Pt(111) (clean surface), surface Pt atom (bonded to 9 Pt, and to O of the adsorbate; 0.1 Å above the adsorbate-free surface's top heavy atom; one of 3 alike) beside reacted N2O (split into N2 (on Pt) and O (on Pt)), at a coverage of 0.94/nm² by r2SCAN+rVV10 (remark: other products may be lower) => shortest bond length Pt-Pt 2.71 Å, longest bond length Pt-Pt 2.98 Å, bond length Pt-O (to the adsorbate) 2.03 Å